Simulation summary

According to r²SCAN, Au₄Al₃ (I4/mmm, tetragonal) (under +5.4% shear between [110] and [001]) (remark: without LO-TO splitting) has a highest Γ-point phonon frequency of 349 1/cm.
According to SevenNet-0 (machine-learned potential), ordered Ga₀.₄Al₀.₆As (Cm, monoclinic) (uniaxial strain ∥ [100]: -0.8%) has a lowest q = 0 optical phonon frequency ν_opt (minus sign if imaginary) of 74.66 1/cm.
According to r²SCAN, TaV₂ Laves phase (Fd3̄m, cubic) (remark: doubtful) has an electron-phonon coupling strength λ of 1.188 and a 300 K electron mean free path of 1.334 nm.
At the PET-OMAD-S (machine-learned potential) level, rock-salt HfC (Fm-3m) (+1% biaxial strain in the (111) plane) shows a lowest q = 0 optical phonon frequency ν_opt (minus sign if imaginary) of 378.6 1/cm.
According to SCAN, Ti₂CB (P3̄m1, trigonal) has a cell volume per atom of 11 Å³ per atom.
According to PET-OMAD-S (machine-learned potential), LaScCu2 (Fm-3m) has a cell volume per atom of 20 Å³ per atom.
According to HISS, KInSe (Cmcm, orthorhombic) has a computed band gap of 0.7 eV.
At the evGW0@r2SCAN level, CsRbHCl (R3m, rhombohedral) ((0001)-plane biaxial strain: +1.6%) shows a computed band gap of 6.2 eV.
At the PBEsol level, Cs₂CdSe₂ (Ibam, orthorhombic) shows a Debye temperature from elastic constants of 116.4 K.
According to LDA, ordered MgS₀.₂₅Se₀.₇₅ (Pm3̄m, cubic) (uniaxial strain ∥ [001]: -1.5%) has a computed band gap of 1.8 eV.
According to BEEF-vdW, MgSiSb₂ (Cm, monoclinic) has a cell volume per atom of 31 Å³ per atom.
According to PET-OMat-S (machine-learned potential), Zr₂VRh (P4/mmm, tetragonal) has a Hill shear modulus of 28.50 GPa, a Hill Young's modulus EH of 78.93 GPa, an elastic stiffness c11 of 134.3 GPa, an elastic stiffness c12 of 90.50 GPa, an elastic stiffness c13 of 101.8 GPa and an elastic stiffness c33 of 197.1 GPa.
According to HSE06, K₃Ta₂BiO₉ (P3̄m1, trigonal) ((0001) plane strained biaxially by +2.25%, remaining dimensions unchanged) has a lowest q = 0 optical phonon frequency ν_opt (minus sign if imaginary) of 57.08 1/cm.
According to HSE06+D3(BJ), BiSb₃STe₅ (Pm, monoclinic) has a computed band gap of 0.2 eV.
At the HSEsol level, La3Au3BiSbPH3 (R3) shows a reciprocal of the direction-averaged inverse hole effective mass of 0.181 mₑ, a Hill shear modulus of 45.66 GPa, a Hill Young's modulus EH of 115.7 GPa, an elastic stiffness c11 of 167.3 GPa, an elastic stiffness c12 of 61.26 GPa and an elastic stiffness c13 of 49.43 GPa.
According to vdW-DF2, Co2MnFe (P4/mmm) has an electronic density of states near the Fermi level (within about 0.4 eV) of 0.700 states/eV per atom, a DOS spin polarization near EF of 23.02 %, a largest normal-mode wavenumber at the simulation cell's Brillouin-zone center of 283.3 1/cm and a largest local magnetic moment (spin contribution) of 3.026 μ_B.
According to PET-OMat-S (machine-learned potential), B₃As₂Sb (Imm2, orthorhombic) ((010)-plane biaxial strain: +2.4%) has a cell volume per atom of 16 Å³ per atom.
At the MACE-MPA-0 (machine-learned potential) level, CaNiSi₂ (R3̄m, rhombohedral) shows a Hill shear modulus of 56.71 GPa, a Hill Young's modulus EH of 142.7 GPa, an elastic stiffness c11 of 225.1 GPa, an elastic stiffness c12 of 76.80 GPa, an elastic stiffness c13 of 42.73 GPa and an elastic stiffness c33 of 142.2 GPa.
At the r²SCAN level, Cs₃TlF₄ (R3m, rhombohedral) ((0001)-plane biaxial strain: +2%) shows a lowest q = 0 optical phonon frequency ν_opt (minus sign if imaginary) of 34.16 1/cm.
At the PET-MAD-S 1.6 (machine-learned potential) level, ScPdAg (Cmcm) (+3% shear strain between [010] and [100]) (remark: without LO-TO splitting) shows a highest Γ-point phonon frequency of 224 1/cm.
At the LDA level, ScPb (Cmcm, orthorhombic) shows a cell volume per atom of 24 Å³ per atom.
At the PBEsol level, zircon-type LuPO4 (I41/amd) (at 6 GPa) shows a low-frequency dielectric constant of 9.
According to PET-OMat-S (machine-learned potential), ordered Hg₀.₂₅Cd₀.₇₅Se₀.₅Te₀.₅ (Cmm2, orthorhombic) has a lowest q = 0 optical phonon frequency ν_opt (minus sign if imaginary) of 20.41 1/cm, a mean κ_lat (T = 300 K) of 1.546 W/m·K and an orientation-averaged phonon thermal conductivity at 300 K for isotopically pure material of 1.554 W/m·K.
According to HSE06, Ta₂NbWRu₂ (Cmmm, orthorhombic) (at p = 20 GPa) has a computed band gap of 0.0 eV.
At the PBEsol level, ordered MgGeP₀.₅As₁.₅ (C2, monoclinic) shows a compression modulus of 59 GPa.
At the PET-OMAD-S (machine-learned potential) level, BaAl2AgSi (I4mm) shows a compression modulus of 62 GPa.
At the HSE06 level, ZrTiC (Pmmn, orthorhombic) shows an electronic density of states near the Fermi level (within about 0.2 eV) of 0.501 states/eV per atom.
At the TM level, Zn₃Al₅ (Cmmm, orthorhombic) shows a formation energy from the elements of 0.0 eV per atom.
At the SevenNet-0 (machine-learned potential) level, Pd₂PtCu (P4/mmm, tetragonal) shows a cell volume per atom of 15 Å³ per atom.
According to PBEsol, Hf₂CSn MAX phase (P6₃/mmc, hexagonal) has a formation energy from the elements of -0.8 eV per atom.
According to LDA, ordered GaTe₀.₂₅S₀.₇₅ (P3m1, trigonal) (remark: doubtful: the gap is so narrow that the bands may be crossed or inverted) has a computed minimum direct energy gap of 0.045 eV.
According to PBEsol, Cd₃SnS₂Se₂ (Cmmm, orthorhombic) (remark: without LO-TO splitting) has a highest Γ-point phonon frequency of 212 1/cm.